Calculated properties

crystal & system & theory & remark & ΔE_ads before reaction (negative if bound) [eV] & ΔE_rxn from the separated reactants to the separated products [eV] & reaction energy from separated reactants to separated products, best site found [eV] & ΔE_rxn from the separated reactants to the adsorbed products, prior to desorption [eV] & E_des of the gaseous product [eV] \\
\hline
α-cristobalite SiO2(101) with 4.9 Q3 silanols (single Si-OH) per nm² & reaction O-H* + MnCp2 → O-Mn(C5H5)* + CpH (first ligand exchange), 1.63 nm² supercell & RPBE//r2SCAN+rVV10 & not checked against measurements & -0.51 & -0.02 & -0.27 & 0.02 & -0.04 \\